First-principles data

[r2SCAN+rVV10] W2O3SBr4 [Cm]: ΔEf = -1.25 eV atom⁻¹